Calculated properties

At the GLLB-SC level, a sheet of WMoTe4 shows an electron effective mass of 0.40 m_e.